DFT results

Compound; System; Method; Remark; Energetically favored charge state with the Fermi level at the top of the valence band of amorphous InGa3Zn2O8 [e]; Stable charge state at the CBM of amorphous InGa3Zn2O8 [e]
V_O with added N near the a-HfO2/a-InGa3Zn2O8 interface; 1.0 Å into the amorphous HfO2 from interface 1; r²SCAN; "one site in one model; shallow levels aren't counted; includes a wider rearrangement of the stack"; 4; -1